DFT results

a-InGaZnO₄, In atom (bonded to 6 O; 3.89 Å from the defect) at an O vacancy holding two H (charge 0; as two H on metals; the missing O was bonded to 1 In and 2 Ga; nearest metals Ga at 2.0 Å, Ga at 2.0 Å, In at 2.4 Å, Zn at 2.9 Å and Zn at 3.0 Å)
functional: DFT (r2SCAN)
remark: not checked against measurements; a learned potential made the glass; with the core hole its sign may differ
initial-state In 1s core-level shift (CLS) from the mean In binding energy in the defect-free film: -0.34 eV
ΔEB(In 1s, initial state) with respect to the same site in the defect-free cell: 0.24 eV

t-phase Hf₀.₅Zr₀.₅O₂ (P42/nmc) with 9.38% Pb (cation-site basis) and 4.69% compensating O vacancies (O-site basis), no applied stress, one SQS realization with cell contents Zr₁₅Hf₁₄Pb₃O₆₁
functional: DFT (r2SCAN)
remark: not checked against measurements; the tetragonal cell is distorted, and is tetragonal only on average
shortest lattice parameter of the pseudocubic cell: 5.116 Å
intermediate pseudocubic lattice parameter: 5.159 Å
largest of the three pseudocubic cell lengths: 5.227 Å

zincblende zinc monoselenide (F4̄3m), tin-for-zinc substitution, defect charge +2, concentration 1e20 cm⁻³, carrier-phonon scattering not included
functional: HSE06 (partly with r2SCAN force constants) + T-matrix and Boltzmann transport
remark: the same calculation in r2SCAN missed its lab check on dopants that give free carriers; the defect's scattering is probably a little low; the change in the bonds probably reaches beyond the atoms calculated
200 K lattice thermal conductivity: 20.1 W/(m K)
400 K lattice thermal conductivity: 10.4 W/(m K)
600 K lattice thermal conductivity: 6.73 W/(m K)

SiOCH model surface of methylated a-SiO₂ (2.8 Si-CH₃/nm², 1.4 OH/nm²), reaction [C5H9O2]* + Ru(EtCp)2 → EtCp* + [C5H9O2]Ru(EtCp) (Ru(EtCp)2 = bis(ethylcyclopentadienyl)ruthenium) at a full inhibitor layer of pivalic acid (bound by tBuCOOH + OH* → C5H9O2* + H2O; 0.7 per nm²), lateral cell area 1.45 nm², under 10 Pa of gas
functional: transition-state theory on r2SCAN+rVV10
remark: not checked against measurements; a higher saddle may lie on the way; from a constrained structure, not a true saddle; one patch of a glass that a learned potential made; the slab may have a lower form; with estimated vibrations
common logarithm of the net per-site reaction rate in s⁻¹ at 150 °C, competition from other reactions ignored: -43.7
common logarithm of the net per-site reaction rate in s⁻¹ at 250 °C, competition from other reactions ignored: -35.6
common logarithm of the net per-site reaction rate in s⁻¹ at 350 °C, competition from other reactions ignored: -30.0